Simulation summary

## BeAlSiP3 [Cc, #9]
r²SCAN+D3(BJ) results
remark: doubtful
effective mass of electrons: 0.35 m0

## MgIn2SnAs4 [I-42m, #121]
DFT-r2SCAN results
effective mass of electrons: 0.05 m0

## ZnGeSe2 [P3m1, #156]
r²SCAN+rVV10 results
effective mass of electrons: 0.27 m0

## Sn2GeSSe5 [P3m1]
r²SCAN+D3(BJ) results
remark: doubtful: the gap is so narrow that the bands may be inverted
effective mass of electrons: 0.43 m0

## CaSnSe2 [R-3m]
DFT (LDA) results
effective mass of electrons: 0.19 m0

## In3GaSb4 [P-4m2, #115]
HSEsol results
effective mass of electrons: 0.02 m0

## Ga2AlPAs2 [Cm, #8]
DFT-HSE06 results
remark: doubtful
effective mass of electrons: 0.34 m0

## RbKS [P4/nmm, #129]
DFT-r2SCAN results
effective mass of electrons: 0.33 m0